When Mg2ZrZn in Pmmm is calculated with r2SCAN, the reflectance (450 nm) is 44 %, the reflectance (550 nm) is 45 %, the reflectance (633 nm) is 54 % and the reflectance (650 nm) is 56 %.
When C14H16NiO2P2Se4 in P-1 is calculated with r2SCAN+rVV10, the mean Bader charge (Ni) is 0.42 e, the mean Bader charge (H) is 0.07 e, the mean Bader charge (C) is -0.07 e, the mean Bader charge (P) is 1.86 e, the mean Bader charge (O) is -1.36 e and the mean Bader charge (Se) is -0.39 e.
We ran r2SCAN on Ca5Ge2As6 in Pbam and found that its hole mass (along c) is 0.16 m_e, its hole mass (along b) is 1.6 m_e and its hole mass (along a) is 3.8 m_e.
We ran r2SCAN on AlTaTi2 in P4/mmm and found that its net moment is 0.00 μB/atom.
We ran r2SCAN on InPt9Fe2 in P4/mmm and found that its states at the Fermi level per eV per atom of its element (Fe 3d) is 0.28, its states at the Fermi level per eV per atom of its element (Pt 5d) is 0.74, its states at the Fermi level per eV per atom of its element (In 5s) is 0.080 and its states at the Fermi level per eV per atom of its element (In 5p) is 0.086.
When AlCo5Ta2B2 in P4/mbm is calculated with r2SCAN, the electrons per atom (filled shells, B 2p) is 2.8 and the band centre from the Fermi level (filled shells, B 2p) is -4.69 eV.
We ran r2SCAN on PaCuKS4 in P2_1/m and found that its interband ε2 (3 eV) is 4.4 and its interband ε2 (5 eV) is 3.8.
When SnPt9Hf2 in P4/mmm is calculated with r2SCAN, the volume is 16.2 Å³/atom.
When Ba2PuO6H in P1 is calculated with r2SCAN, the site moments (Pu) is 1.07 μB.
We ran r2SCAN on MoBiO4F in P2_1/c and found that its field gradient Vzz (Bi) is -9.30 ×10²¹ V/m², its field gradient's asymmetry (Bi) is 0.15, its quadrupole coupling size (Bi) is 94.9 MHz, its highest NQR line (Bi) is 15.8 MHz, its field gradient Vzz (Mo) is 3.74 ×10²¹ V/m² and its field gradient's asymmetry (Mo) is 0.97.
When Co6YGe6 in Immm is calculated with r2SCAN, the states at the Fermi level is 0.20 per eV per atom.
When C4H7N9 in P21/c is calculated with r2SCAN+rVV10 shifted to the HSE06 gap, the refractive index at long wavelengths is 1.72, the electronic permittivity is 2.96, the refractive index at 589 nm is 1.75, the birefringence at long wavelengths is 0.357, the birefringence at 589 nm is 0.384 and the Abbe number is 31.